Calculated properties

Compound  Space group  Case  experiment  Functional  Remark  Result
AlFeB2O6  R-3  -  -  r²SCAN+rVV10  not the ground state; doubtful  hole mass (harmonic mean over directions) 2.435 m_e
MoRh5  P-62m  on the lattice of MoPd5  -  r²SCAN+SOC  -  density of states within about 0.2 eV of the Fermi level 1.173 states/eV per atom
Au2SnSb  R-3m  +1.5% biaxial strain in the (11-20) plane  -  PBEsol  -  density of states within about 0.2 eV of the Fermi level 0.463 states/eV per atom; mean Fermi velocity 10.05 10⁵ m/s; energy relative to the unstrained cell 2.907 meV/atom; mean in-plane stress, positive in tension 1.264 GPa
RbPN2  I4/mcm  -  -  PBEsol  doubtful  mean electronic relative permittivity 3.453; long-wavelength refractive index (mean over directions) 1.858
SrAg2PbCl6  R-3  at 4.5 GPa  -  HSE06  -  calculated smallest direct gap 4.711 eV
AlBiO3  C2/m  +2% biaxial strain in the (001) plane, other dimensions held  -  evGW0@r²SCAN  -  calculated band gap 4.37 eV
NbV3C4  Pm-3m  -  -  PBEsol  -  density 6.486 g/cm³; mean distance to the nearest neighbour 2.111 Å; lattice constant a 4.221 Å; mean distance from the Nb site to its 6 nearest neighbours 2.111 Å
Ba2IrO4  I4/mmm  -1% biaxial strain in the (110) plane  -  r2SCAN  -  density of states within about 0.2 eV of the Fermi level 0.498 states/eV per atom; energy relative to the unstrained cell 2.139 meV/atom; mean in-plane stress, positive in tension -2.308 GPa
GaAl2P2As  I-4m2  -  -  PBEsol  -  calculated smallest direct gap 1.613 eV
Ba2AuBi  Fm-3m  -  -  PBEsol  -  volume 34.4 Å³ per atom
Cd5S4Se  Cm  +1.5% [010] uniaxial strain  -  PBEsol  -  lowest optical phonon at the zone centre (negative if imaginary) 41.17 cm⁻¹
Ca2PdSn3  Cm  -  -  PBEsol  -  formation energy -0.67 eV per atom
TaVMo2  C2/m  -  -  PBEsol+DMFT  -  calculated band gap 0.00 eV
Cu3PS4  P-43m  -  Cu3PS4 (Pmn21): highest zone-centre phonon = 539 cm⁻¹ (298 K, A' mode, IR and Raman)  PET-MAD-S 1.6 (machine-learned potential)  without LO-TO splitting  highest zone-center phonon frequency 439 cm⁻¹
YSc2In3TeS5  Cm  -  -  MACE-MPA-0 (machine-learned potential)  -  bulk modulus 12 GPa
Rb2Na2TiSe4  C222  -  -  r²SCAN+D3(BJ)  doubtful  mean electron effective mass 2.07 electron masses
InGa2Al3Sb6  P3m1  at 4 GPa  -  HSEsol  -  volume 27.6 Å³ per atom
BaSrPtI  P2_1/m  -  -  HSEsol  -  density of states within about 0.2 eV of the Fermi level 0.312 states/eV per atom
Ag2ZrF6  P-31m  -  -  r²SCAN+D3(BJ)-ATM  -  lowest optical phonon at the zone centre (negative if imaginary) 26.32 cm⁻¹; mean electronic relative permittivity 2.656; long-wavelength refractive index (mean over directions) 1.630; birefringence (extraordinary less ordinary index) 0.003
SrLuAuSTe2  Cmcm  -  -  r2SCAN  -  formation energy -1.44 eV per atom
Li5Cu3  P4/mmm  -  -  PBEsol  -  density of states within about 0.2 eV of the Fermi level 0.378 states/eV per atom
Ag3AsSe4  P-43m  under biaxial strain of -2.4% in the (111) plane  -  HISS  doubtful  calculated band gap 0.76 eV
W2NbC2Si  Cm  -  -  rev-vdW-DF2  doubtful: the cell isn't fully relaxed  density of states within about 0.2 eV of the Fermi level 0.536 states/eV per atom
Ti3In  P4/mmm  -  -  vdW-DF3-opt1  -  volume 17.7 Å³ per atom
NbMn4Al  F-43m  -  -  MACE-MPA-0 (machine-learned potential)  -  volume 12.7 Å³ per atom
BaMg2P2O8  P-3  -  -  PBEsol  doubtful  hole mass (harmonic mean over directions) 5.963 m_e
Y3PSe2  P-3m1  -  -  PET-OMat-S (machine-learned potential)  -  bulk modulus 75 GPa
LaCdZnAl2  I-4m2  -  -  r²SCAN+D4  -  volume 21.4 Å³ per atom
Ta2NbRu6Pt3  C2/m  -  -  r2SCAN  -  shortest distance from Nb to its first shell of neighbours 2.744 Å; longest distance from Nb to its first shell of neighbours 2.775 Å
V3Se  Pm-3n  lattice parameters set to Nb3Se values  -  HSE06  without LO-TO splitting  highest zone-center phonon frequency 134 cm⁻¹
CdZn2STeSe  C2  -  -  PET-OMAD-S (machine-learned potential)  -  formation energy -0.56 eV per atom
HfP2O6F2  P-3m1  -  -  r²SCAN+rVV10  doubtful: it includes the strain energy of another functional's geometry  formation energy -3.07 eV per atom